Simulation summary

tetragonal B₂GaTa₅ (I4/mcm); r2SCAN meta-GGA; unscreened free-electron (Drude) plasma energy 3.12 eV; lowest principal unscreened plasma frequency 3.02 eV; lowest plasmon energy 21.75 eV; total solar absorptance of an opaque surface 47 %; T_lum (film thickness 10 nm) 24 %; width of the hyperbolic region 0.00 eV
monoclinic BaIr₄La₈ (C2/m); r2SCAN meta-GGA; shear modulus G 10.4 GPa; elastic modulus (E) 28.2 GPa; Poisson's ratio ν 0.35; calculated density 7.15 g cm⁻³; bulk modulus under hydrostatic loading 30.5 GPa; A_U 3.8
cubic ordered InAs₀.₈₇₅P₀.₁₂₅ (F-43m); r²SCAN+rVV10; mean Bader atomic volume of indium 23.1 Å^3; mean Bader atomic volume of arsenic 32.6 Å^3; mean Bader atomic volume of phosphorus 30.8 Å^3
orthorhombic BiScZr₂ (Cmcm); r2SCAN meta-GGA; Bi NQCC (absolute value) 5.92 MHz; highest pure quadrupole resonance frequency of bismuth 0.966 MHz
rhombohedral Au₂InMg₄ (R-3m); r2SCAN meta-GGA; volume per atom 20.2 Å^3/atom
trigonal ordered Ba₀.₅Sr₀.₅NiP (P-3m1); r2SCAN meta-GGA; worst-axis resistivity scaling figure of merit ρ_0 × λ 213 ×10⁻¹⁶ Ω m²; degree of spin polarization of the current -9 %
tetragonal AgAlTi₂ (P4/mmm); r2SCAN meta-GGA; per-atom electron population of the occupied Ti(3d) states 3.0; centroid of the occupied Ti 3d PDOS (E_F = 0) -1.52 eV; per-atom electron population of the occupied Ag(4d) states 9.7; centroid of the occupied Ag 4d PDOS (E_F = 0) -5.30 eV; per-atom electron population of the occupied Al(3p) states 2.5; centroid of the occupied Al 3p PDOS (E_F = 0) -3.09 eV
monoclinic Ba₃NiZn₃ (C2/m); r2SCAN meta-GGA; per-atom electron population of the occupied Ba(5p) states 6.0; centroid of the occupied Ba 5p PDOS (E_F = 0) -14.19 eV; per-atom electron population of the occupied Ni(3d) states 9.2; centroid of the occupied Ni 3d PDOS (E_F = 0) -1.44 eV; per-atom electron population of the occupied Zn(3d) states 10; centroid of the occupied Zn 3d PDOS (E_F = 0) -7.32 eV
tetragonal Ca₂CuPd₃Si₄ (P-4m2); r2SCAN meta-GGA; DOS at the Fermi level 0.42 per eV per atom
BaSr2In3 (P4/mmm); r2SCAN meta-GGA; lightness (L*) 82; redness (a*) -2; b* value -1; CIELAB chroma C* 2
cubic Ac₂MgO₆Ru (Fm-3m); r²SCAN with spin–orbit coupling; net spin magnetization 0.18 T
cubic bismuth platinate (Bi₂Pt₂O₇) (Fd-3m); r2SCAN meta-GGA; per-atom electron population of the occupied O(2p) states 4.9; band center ε_2p − E_VBM of occupied O states -4.38 eV
monoclinic BiMg₄Sn (C2/c); HSE06 hybrid DFT; calculated band-gap energy (incl. SOC) 0.00 eV
rhombohedral Ba₈Sb₆Sr (R-3); r²SCAN+rVV10; elastic stiffness C11 49.4 GPa; elastic stiffness C12 26.3 GPa; elastic stiffness C13 17.9 GPa; elastic stiffness C33 42.0 GPa; elastic stiffness C44 16.0 GPa; elastic stiffness C14 0.0 GPa
Y3NiSn3 (C2/m); r2SCAN meta-GGA; formation energy per atom -0.78 eV per atom
Ag2SbTeSe2 (Cmc21); r²SCAN+rVV10; per-atom electron population of the occupied Ag(4d) states 9.8; centroid of the occupied Ag 4d PDOS (E_F = 0) -3.77 eV; per-atom electron population of the occupied Sb(5s) states 1.8; centroid of the occupied Sb 5s PDOS (E_F = 0) -9.40 eV; per-atom electron population of the occupied Sb(5p) states 2.7; per-atom electron population of the occupied Te(5s) states 1.9